First-principles data

When strontium aluminate (SrAl2O4) [P6_3] is calculated with DFT-r2SCAN, the linear strain along a (%) per 1% increase in volume is 0.27 and the percentage change in lattice constant c for a volume change of 1% is 0.46.